When the reaction CH3CNHCH2* → CH3CNHCH* + H* on Ru(0001) is calculated with rev-vdW-DF2 (remark: this method missed its lab check), the intrinsic activation energy of the surface step, from the adsorbed reactant is 0.41 eV. When Al(CH₃)₃F* → Al(CH₃)₃* + F* on the Al-terminated Al₃Ti(110) surface is calculated with optB88-vdW//rev-vdW-DF2 (remark: the same calculation in rev-vdW-DF2 missed its lab check), the intrinsic activation energy of the surface step, from the adsorbed reactant is 0.81 eV. We ran r2SCAN+rVV10//rev-vdW-DF2 on H–O bond scission of OH* to H* + O* over Mo(321) (remark: the same calculation in rev-vdW-DF2 missed its lab check) and found that its intrinsic activation energy of the surface step, from the adsorbed reactant is 0.89 eV. We ran rev-vdW-DF2 on the reaction Ir(CH₂CHCH₂)(CH₂CHCH)* → Ir(CH₂CHCH₂)* + CH₂CHCH* on Si-terminated IrSi(011) (axes b < a < c) (remark: this method missed its lab check; the barrier may be too low, as DFT didn't follow the whole path) and found that its intrinsic activation energy of the surface step, from the adsorbed reactant is 0.34 eV. We ran optB88-vdW//rev-vdW-DF2 on the decomposition of adsorbed Ru(CH₃CH(CH₂)CH₃)F₄ into adsorbed RuF₄ and adsorbed CH₃CH(CH₂)CH₃ on the Al-terminated (100) surface of RuAl (remark: the same calculation in rev-vdW-DF2 missed its lab check; only an estimate, as no saddle converged) and found that its intrinsic activation energy of the surface step, from the adsorbed reactant is 1.78 eV. We ran RPBE//rev-vdW-DF2 on the dissociation of adsorbed AlHF₂ into adsorbed AlHF and F on the Al/Ni-terminated NiAl(110) surface and found that its intrinsic activation energy of the surface step, from the adsorbed reactant is 0.83 eV and its apparent activation energy relative to the gas-phase reactant is -0.49 eV. When the splitting of adsorbed Ta(NH₃)I₄ into adsorbed Ta(NH₂)I₄ and one hydrogen adatom on the nitrogen-terminated (10-11) plane of epsilon-phase TaN is calculated with r2SCAN+rVV10//rev-vdW-DF2 (remark: the same calculation in rev-vdW-DF2 missed its lab check; only an estimate, as no saddle converged; further bonds break past the saddle), the intrinsic activation energy of the surface step, from the adsorbed reactant is 0.82 eV. When SiBrCl₃* → SiBrCl₂* + Cl* on the Si-terminated Mo₃Si(110) surface is calculated with optB88-vdW//rev-vdW-DF2 (remark: the same calculation in rev-vdW-DF2 missed its lab check; an adsorbed state has a lower form, perhaps behind a barrier; DFT didn't follow the whole path), the intrinsic activation energy of the surface step, from the adsorbed reactant is 0.22 eV. We ran RPBE//rev-vdW-DF2 on CH₂N* dissociation to HCN* + H* over the Ru/Si-terminated CsCl-type RuSi(110) slab and found that its intrinsic activation energy of the surface step, from the adsorbed reactant is 1.45 eV. We ran optB88-vdW//rev-vdW-DF2 on CH₂NH₂* dissociation to CH₂NH* + H* on Si-terminated PtSi(011) (cell axes ordered b < a < c) (remark: the same calculation in rev-vdW-DF2 missed its lab check) and found that its intrinsic activation energy of the surface step, from the adsorbed reactant is 0.96 eV. We ran optB88-vdW//rev-vdW-DF2 on the reaction CH3CH(O)CH2NCH2* → CH3CH(O)CH2NCH* + H* on Ni-terminated δ-Ni2Si(100) (axes b < a < c) (remark: the same calculation in rev-vdW-DF2 missed its lab check) and found that its intrinsic activation energy of the surface step, from the adsorbed reactant is 0.57 eV. When the decomposition of surface-bound Al(N(CH₃)₃) to an adsorbed aluminum atom and adsorbed N(CH₃)₃ on the tungsten (110) surface is calculated with optB88-vdW//rev-vdW-DF2 (remark: the same calculation in rev-vdW-DF2 missed its lab check; the barrier may be too low, as DFT didn't follow the whole path), the intrinsic activation energy of the surface step, from the adsorbed reactant is 0.98 eV. When the BO(a) → B(a) + O(a) dissociation step on the Co/Si-terminated CoSi(100) facet is calculated with optB88-vdW//rev-vdW-DF2 (remark: the same calculation in rev-vdW-DF2 missed its lab check), the intrinsic activation energy of the surface step, from the adsorbed reactant is 1.70 eV. We ran r2SCAN+rVV10//rev-vdW-DF2 on SiI₂OCH₃* → SiIOCH₃* + I* on the Si-terminated NbSi₂(10-12) surface (remark: the same calculation in rev-vdW-DF2 missed its lab check) and found that its intrinsic activation energy of the surface step, from the adsorbed reactant is 0.10 eV. We ran optB88-vdW//rev-vdW-DF2 on the dissociation step MoO₂(NH₂)Br(ad) → MoO₂Br(ad) + NH₂(ad) on β-Mo₂N(001) with mixed Mo/N termination (remark: the same calculation in rev-vdW-DF2 missed its lab check) and found that its intrinsic activation energy of the surface step, from the adsorbed reactant is 0.89 eV. When loss of one H atom from adsorbed SiHI to the surface, forming SiI* and H*, on Si-terminated TiSi₂ (C54) (111) is calculated with r2SCAN+rVV10//rev-vdW-DF2 (remark: the same calculation in rev-vdW-DF2 missed its lab check), the intrinsic activation energy of the surface step, from the adsorbed reactant is 0.53 eV. When SiCl₂F₂* → SiClF₂* + Cl* on the Si-terminated NiSi₂(111) surface is calculated with RPBE//rev-vdW-DF2 (remark: the reactant is unbound in this method, so this means little), the intrinsic activation energy of the surface step, from the adsorbed reactant is 0.98 eV. When the elementary step CH₂NH₂(ad) → CH₂(ad) + NH₂(ad) on HfSi(210) terminated by Si atoms (axis order b < c < a) is calculated with r2SCAN+rVV10//rev-vdW-DF2 (remark: the same calculation in rev-vdW-DF2 missed its lab check), the intrinsic activation energy of the surface step, from the adsorbed reactant is 1.07 eV. When the reaction CH3N(C)CH2CH* → CH3N(C)CH2C* + H* on Al/Co-terminated CoAl(110) is calculated with r2SCAN+rVV10//rev-vdW-DF2 (remark: the same calculation in rev-vdW-DF2 missed its lab check; the energy of spin polarization is rev-vdW-DF2's; the program warned about an electronic state; the slab's lower magnetic state isn't used), the intrinsic activation energy of the surface step, from the adsorbed reactant is 0.12 eV. We ran RPBE//rev-vdW-DF2 on SiCl₃CH₃(ads) → SiCl₂CH₃(ads) + Cl(ads) on Si-terminated tetragonal MoSi₂(112) (remark: the reactant is unbound in this method, so this means little) and found that its intrinsic activation energy of the surface step, from the adsorbed reactant is 1.00 eV. We ran r2SCAN+rVV10//rev-vdW-DF2 on the surface reaction SiH₂I₂* → SiHI₂* + H* on the Si-terminated MnP-type RhSi(011) surface (axes b < a < c) (remark: the same calculation in rev-vdW-DF2 missed its lab check; it probably has a faster way to split; the saddle is mainly another motion than the bond's breaking) and found that its intrinsic activation energy of the surface step, from the adsorbed reactant is 0.05 eV and its apparent activation energy relative to the gas-phase reactant is -0.78 eV. When the bond scission of adsorbed PH₃ that gives PH₂* and H* on rhodium (111) is calculated with RPBE//rev-vdW-DF2 (remark: the saddle is mainly another motion than the bond's breaking), the intrinsic activation energy of the surface step, from the adsorbed reactant is 0.17 eV and the apparent activation energy relative to the gas-phase reactant is -0.97 eV. We ran optB88-vdW//rev-vdW-DF2 on the reaction Ir(EtCp)(CO)* → Ir(CO)* + (EtCp)* on Ir(111) (remark: the same calculation in rev-vdW-DF2 missed its lab check) and found that its intrinsic activation energy of the surface step, from the adsorbed reactant is 0.74 eV. When the reaction Al(CH3CH(CH2)CH3)* → Al* + CH3CH(CH2)CH3* on Al-terminated θ-CuAl2(001) is calculated with rev-vdW-DF2 (remark: this method missed its lab check; the saddle has no imaginary mode on a rigid slab), the intrinsic activation energy of the surface step, from the adsorbed reactant is 0.36 eV.